Bi1 C2 Sn1 Y4 (P6̄m2), (112̄0) face, film 5.4 angstroms in thickness by r2SCAN -> work function 2.73 eV
As1 In3 P1 Sb1 (Pm), point defect V(As)× (site 2 of 2), 24-atom supercell, referenced to the pure elements by r2SCAN -> formation energy 2.58 eV